crystal  case  functional  remark  result
gaseous IrCp(CO)(PH3)⁻  doublet, anion of: carbonyl(cyclopentadienyl)(phosphine)iridium  ωB97X-D3(BJ)  the ion is at best metastable  Hirshfeld spin population on the carbonyl ligand 0.15; Hirshfeld spin population on the phosphine ligand 0.16
gaseous RhCp(CO)(SMe2)⁻  doublet, anion of: carbonyl(cyclopentadienyl)(dimethyl sulfide)rhodium  ωB97X-D3(BJ)  -  Hirshfeld spin population on the carbonyl ligand 0.05; Hirshfeld spin population on the dimethyl sulfide ligand 0.10
gaseous WCp(CO)(NO)⁻  doublet, anion of: carbonyl(cyclopentadienyl)(nitrosyl)tungsten  ωB97X-D3(BJ)  -  Hirshfeld spin population on the carbonyl ligand 0.01; Hirshfeld spin population on the nitrosyl ligand -0.09
gaseous RhCp(CO)(PMe3)⁺  doublet, cation of: carbonyl(cyclopentadienyl)(trimethylphosphine)rhodium  ωB97X-D3(BJ)  -  Hirshfeld spin population on the carbonyl ligand 0.06; Hirshfeld spin population on the trimethylphosphine ligand 0.05